DFT results

r2SCAN+rVV10 run on wurtzite-type Al0.83Sc0.17N with indium substituted on 12.5% of the cation sites, stress-free, one quasi-random Al34Sc8In6N48 cell finished: effective coordination number (ECN) of N = 3.8, mean bond distance of N to its bonded neighbours = 1.939 Å
r2SCAN+rVV10 run on wurtzite Al0.75Sc0.25N with Ga on 16.7% of the cation sites, (0001) film at +3% biaxial strain, one quasi-random Al28Sc12Ga8N48 cell finished: effective coordination number (ECN) of N = 3.8, mean bond distance of N to its bonded neighbours = 1.964 Å
r2SCAN+rVV10 run on Mg+Zr co-substituted rocksalt AlN (cation-site fractions: 4.17% Mg, 4.17% Zr), stress-free, one quasi-random Al44Mg2Zr2N48 cell finished: effective coordination number (ECN) of N = 5.9, mean bond distance of N to its bonded neighbours = 2.035 Å
r2SCAN+rVV10 run on wurtzite-structure AlN containing 8.33 at.% calcium and 8.33 at.% zirconium relative to total cations, (0001) film at -2% biaxial strain, one quasi-random Al40Ca4Zr4N48 cell finished: effective coordination number (ECN) of N = 3.7, mean bond distance of N to its bonded neighbours = 1.901 Å
r2SCAN+rVV10 run on Be-doped wurtzite Al0.75Sc0.25N with 18.8% cation substitution and compensating N vacancies on 6.25% of N sites, stress-free, one quasi-random Al27Sc12Be9N45 cell finished: effective coordination number (ECN) of N = 3.5, mean bond distance of N to its bonded neighbours = 1.872 Å
r2SCAN+rVV10 run on wurtzite AlN with Mg on 25% of the cation sites and Ge on 25% of the cation sites, stress-free, one quasi-random Al24Mg12Ge12N48 cell finished: effective coordination number (ECN) of N = 3.7, mean bond distance of N to its bonded neighbours = 1.909 Å
r2SCAN+rVV10 run on wurtzite-structure GaN containing 8.33 at.% magnesium and 8.33 at.% zirconium relative to total cations, (0001) film at +2% biaxial strain, one quasi-random Ga40Mg4Zr4N48 cell finished: effective coordination number (ECN) of N = 3.9, mean bond distance of N to its bonded neighbours = 1.984 Å
r2SCAN+rVV10 run on wurtzite-structure AlN containing 12.5 at.% magnesium and 12.5 at.% zirconium relative to total cations, stress-free, one quasi-random Al36Mg6Zr6N48 cell finished: effective coordination number (ECN) of N = 3.8, mean bond distance of N to its bonded neighbours = 1.927 Å
r2SCAN+rVV10 run on zinc blende Al0.67Sc0.33N doped with 8.33% Ga on the cation sites, stress-free, one quasi-random Al28Sc16Ga4N48 cell finished: effective coordination number (ECN) of N = 3.8, mean bond distance of N to its bonded neighbours = 1.954 Å
r2SCAN+rVV10 run on Al0.75Sc0.25N in the NaCl (B1) structure containing 8.33% lanthanum on the metal sites, stress-free, one quasi-random Al32Sc12La4N48 cell finished: effective coordination number (ECN) of N = 4.7, mean bond distance of N to its bonded neighbours = 2.059 Å
r2SCAN+rVV10 run on Ga0.75Sc0.25N in the NaCl (B1) structure containing 12.5% yttrium on the metal sites, stress-free, one quasi-random Ga30Sc12Y6N48 cell finished: effective coordination number (ECN) of N = 5.3, mean bond distance of N to its bonded neighbours = 2.154 Å
r2SCAN+rVV10 run on wurtzite-structure GaN containing 4.17 at.% zinc and 4.17 at.% titanium relative to total cations, stress-free, one quasi-random Ga44Zn2Ti2N48 cell finished: effective coordination number (ECN) of N = 4.0, mean bond distance of N to its bonded neighbours = 1.946 Å